First-principles data

[r2SCAN] Al2CoLa8 (space group C2/m, no. 12): V/N = 29.9 Å³ per atom
[r2SCAN+U] CaVP2O8 (space group C2/m, no. 12): antiferromagnetic-to-paramagnetic transition temperature = 1.8 K, magnetic ordering temperature in the mean-field approximation = 10 K, θCW = -8.4 K
[r2SCAN] Pd8Mn2S (space group P4/mmm, no. 123): formation energy from the elements = -0.36 eV atom⁻¹
[r2SCAN] IrMn2Ti3 (space group P4/mmm, no. 123): abs. cross section per particle volume (small sphere in water, 400–700 nm) = 8.7 μm²/μm³, abs. cross section per particle volume (small sphere in water, 700–1350 nm) = 3.5 μm²/μm³